Simulation summary

r2SCAN meta-GGA gives the (010) surface of orthorhombic CoPd2 (Immm) (9.2 Å slab) an electron work function of 4.77 eV.
MS-B86bl predicts that an As substitutional on S (As_S) (3-fold site) in rhombohedral Ir3S8 (R-3) (1 of 24 replaced) has an electronic density of states near the Fermi level (within about 0.4 eV) of 0.212 states/eV per atom.
HSE06 hybrid DFT predicts that the (100) surface of tetragonal Ta2NbW5 (I4/mmm) (4.5 Å slab) has an electronic density of states near the Fermi level (within about 0.2 eV) of 0.903 states/eV per atom.
PET-OMAD-S+D3(BJ) (machine-learned potential) gives monoclinic InGa5Se5S (Cm) an E_f of -0.53 eV/atom.
HSE06 hybrid DFT predicts that trigonal Ca2Au6Sb (P-3m1) has an electronic density of states near the Fermi level (within about 0.2 eV) of 0.257 states/eV per atom.
r2SCAN meta-GGA predicts that a neutral B interstitial in Ga3BP4 (Amm2) (32-atom cell, from the pure elements) has a formation energy of 1.63 eV.
HSEsol predicts that a Ru substitutional on Co (Ru_Co) in hexagonal MnCoGe (P63/mmc) (1 of 12 replaced) has an electronic density of states near the Fermi level (within about 0.4 eV) of 0.279 states/eV per atom, a spin polarization near the Fermi level of 1.84 %, a total magnetic moment per cell of 53.28 μB and a max. atomic spin moment m_s of 3.766 μB.
r2SCAN meta-GGA gives the (110) surface of Hf3Nb2C3N2 (I4/mmm) (9.0 Å film) a computed E_gap of 0.00 eV.
BEEF-vdW gives Mn2Fe2Pd3Ni (F222) (remark: doubtful: it includes the strain energy of another functional's geometry) a formation energy referenced to the I4/mmm phases of Mn4Pd3Ni and Fe4Pd3Ni of 49.87 meV/atom.
r2SCAN meta-GGA gives the (100) surface of tetragonal V2In (I4/mmm) (7.9 Å slab) a surface formation energy of 2.25 J m-2.
DFT (PBEsol) gives Zn substituting for Al (site 2 of 3) in InAl5N4As2 (R3) (1 in 10) (remark: doubtful) a computed largest spacing between adjacent energy levels near the Fermi level of 0.467 eV.
vdW-DF2 predicts that the (110) surface of tetragonal Ta4Ir (I4/m) (10.1 Å slab) has an electronic density of states near the Fermi level (within about 0.2 eV) of 1.131 states/eV per atom.
DFT (PBEsol) gives a Cl substitutional on O (Cl_O) (site 2 of 3) in orthorhombic BaCaHf2O6 (Imm2) (1 of 18 replaced) a ΔE_sub of 4.70 eV.
DFT (PBEsol) gives a neutral vacant Y site (Vac_Y) in trigonal Mg3Y3IrCuZn (P3) (27-atom supercell, referenced to the pure elements) a formation energy of 2.95 eV.
HSE06 hybrid DFT gives a Sn substitutional on Sb (Sn_Sb) in rhombohedral ScZn2SbO6 (R3) (1 of 4 replaced) a computed largest spacing between adjacent energy levels near the Fermi level of 4.322 eV and a computed E_LUMO − E_HOMO of 0.000 eV.
PET-OMAD-S (machine-learned potential) gives Ta substituting for Nb in NbRu2Ni (P4/mmm) (1 in 8) a ΔE_sub of -0.27 eV.
DFT (PBEsol) gives a neutral vacant Mg site (Vac_Mg) in tetragonal MgY2ScC (P4/mmm) (calculated in a cell of 40 atoms) an electronic density of states near the Fermi level (within about 0.4 eV) of 0.881 states/eV per atom.
LAK predicts that an atomically thin sheet of trigonal hafnium molybdate (P-3m1) (thickness of 2 layers) has a computed E_gap of 3.90 eV.
HISS gives a neutral Pd-on-Ag antisite (site 2 of 2) in PdAg3 (Pmmn) (32-atom cell) an electronic density of states near the Fermi level (within about 0.4 eV) of 0.195 states/eV per atom.
OFR2 gives a neutral W self-interstitial (W_i) in hP16-tungsten triboride (P63/mmc) (B-rich limit, 48-atom supercell) (remark: doubtful: it includes the strain energy of another functional's geometry) a formation energy of 2.70 eV.
PET-OMAD-S (machine-learned potential) predicts that the (100) surface of LuPb2 (I4/mmm) (5.8 Å film) has a surface formation energy of 0.73 J m-2.
r2SCAN meta-GGA gives a neutral Ti-on-vanadium antisite (Ti_V) in monoclinic SrTiVO5 (C2/c) (32-atom supercell, referenced to the pure elements) a formation energy of -2.07 eV.
HSE06 hybrid DFT gives a Br substitutional on Se (Br_Se) (site 2 of 3) in triclinic Pt5Se6Te4 (P-1) (1 of 12 replaced) an electronic density of states near the Fermi level (within about 0.4 eV) of 0.279 states/eV per atom.
HSE06 hybrid DFT predicts that the (001) surface of CoNi4 (I4/m) (6.9 Å film) (remark: doubtful: it includes the strain energy of another functional's geometry) has a surface formation energy of 1.71 J m-2.